The point defect Sᵢ in Zr₂TiC₂ (zirconium titanium carbide) (space group C2/m) was studied in DFT (r2SCAN) (remark: with one C atom pushed out of its site), where its change in cell volume induced by one extra sulfur atom equals 11.4 Å^3.
Within DFT (r2SCAN), the point defect Sᵢ in Cu-Zr-Sn compound Cu₂ZrSn (space group P6₃/mmc) is found to have a change in cell volume induced by one extra sulfur atom of 24.8 Å^3 and a change in total cell magnetisation on addition of one sulfur atom of 0.00 μ_B.
Within DFT (r2SCAN), the point defect Sᵢ in Ti₂InN (titanium indium nitride) (space group P6₃/mmc) is found to have a change in cell volume induced by one extra sulfur atom of 30.0 Å^3 and a change in total cell magnetisation on addition of one sulfur atom of 0.00 μ_B.
The point defect Sᵢ in Zr₅O₂N (space group C2/c) was studied in DFT (r2SCAN), where its change in cell volume induced by one extra sulfur atom equals 19.3 Å^3 and its change in total cell magnetisation on addition of one sulfur atom equals 0.00 μ_B.
Within DFT (r2SCAN), the point defect Sᵢ in Hf₂GeN (space group P6₃/mmc) (remark: with one Ge atom pushed out of its site) is found to have a change in cell volume induced by one extra sulfur atom of 16.1 Å^3.
Within DFT (r2SCAN), the point defect Sᵢ in Mo-Ga compound Mo₈Ga₄₁ (space group R-3) is found to have a change in cell volume induced by one extra sulfur atom of 22.3 Å^3 and a change in total cell magnetisation on addition of one sulfur atom of 0.00 μ_B.
Within DFT (r2SCAN), the point defect Sᵢ in V₃B₂ (vanadium boride) (space group P4/mbm) (remark: with one B atom pushed out of its site) is found to have a change in cell volume induced by one extra sulfur atom of 15.4 Å^3.
Within DFT (r2SCAN), interstitial S in Mg2As2O7·2H2O (space group P21/c) is found to have a change in cell volume induced by one extra sulfur atom of 19.7 Å^3 and a change in total cell magnetisation on addition of one sulfur atom of 0.00 μ_B.